First-principles data

Ge on Si's site near the interface of HfO2/SiO2 on Si(001) (0.7 Å into the amorphous SiO2 from interface 2, the first interface of SiO2 with HfO2, at a site bonded to 4 O) was studied in DFT-HSE06 (remark: one site in one model; one charge is only metastable; includes a wider rearrangement of the stack; not converged with the cell's size; this method missed its lab check), where its transition level above valence band of Si (-1/-2) equals -0.36 eV, its transition level below conduction band of Si (-1/-2) equals 1.49 eV, its transition level above valence band of amorphous SiO2 (-1/-2) equals 3.19 eV, its transition level below conduction band of amorphous SiO2 (-1/-2) equals 4.28 eV, its transition level above valence band of amorphous HfO2 (-1/-2) equals 2.83 eV and its transition level below conduction band of amorphous HfO2 (-1/-2) equals 2.72 eV.
Within HISS, interstitial H near the SiO$_{2}$/Si(001) interface (distance to interface 1 = 2.7 Å, in a-SiO$_{2}$, CN(O) = 1 at q = +1, CN(Si) = 1 at q = -1) (remark: one site in one model; one charge is only metastable; its depth differs with its charge; the same calculation in HSE06 missed its lab check) is found to have a transition level above valence band of Si (+1/0) of 1.59 eV.
Within DFT-r2SCAN, a V_N–H complex near the Si(001)/Si$_{3}$N$_{4}$ interface (0.3 Å into the a-Si$_{3}$N$_{4}$ from interface 1) (remark: one site in one model; the passivant doesn't stay bonded at the defect; the defect moves or rebonds away from this site; includes a wider rearrangement of the stack; its depth differs with its charge; the same calculation in HSE06 missed its lab check) is found to have a transition level above valence band of Si (+2/0) of 0.55 eV.
N on Si's site near the interface of HfO2 on Si(001) (2.1 Å into the Si from interface 1, the upper (001) face of Si against HfO2) was studied in HISS (remark: one site in one model; includes a wider rearrangement of the stack; the same calculation in HSE06 missed its lab check), where its transition level above valence band of Si (0/-1) equals 1.03 eV.
Within DFT-HSE06, a regular Si-Si bond with added H and Cl near the interface of Si4O5N2 on Si(001) (at a depth of 1.0 Å in the Si from interface 1) (remark: one site in one model; one charge is only metastable; the defect moves or rebonds away from this site; this method missed its lab check) is found to have a transition level above valence band of Si (0/-2) of 1.88 eV.
Within HISS, a near-interfacial V_Si center in an Al$_{2}$O$_{3}$-on-Si(001) stack (1.8 Å into the Si from interface 2, the lower (001) face of Si against Al2O3, at a site bonded to 4 Si) (remark: one site in one model; one charge is only metastable; the defect moves or rebonds away from this site; includes a wider rearrangement of the stack; the same calculation in HSE06 missed its lab check) is found to have a transition level above valence band of Si (+1/0) of -0.62 eV.
Within DFT-r2SCAN, interstitial H near the interface of ZrO2/SiO2 on Si(001) (0.7 Å into the amorphous SiO2 from interface 2, the first interface of SiO2 with ZrO2, bonded to 1 O at charge +1, bonded to 2 Zr at charge -1) (remark: one site in one model; one charge is only metastable; the H stays a proton, with its electrons on the stack's own atoms; the same calculation in HSE06 missed its lab check) is found to have a transition level above valence band of Si (+1/0) of 0.95 eV.
Within HISS, a near-interfacial V_Si center in a Si$_{2}$N$_{2}$O-on-Si(001) stack (3.5 Å into the Si from interface 2, at a site bonded to 4 Si) (remark: one site in one model; includes a wider rearrangement of the stack; the carrier is trapped on other atoms nearby; the same calculation in HSE06 missed its lab check) is found to have a transition level above valence band of Si (-1/-2) of 1.34 eV.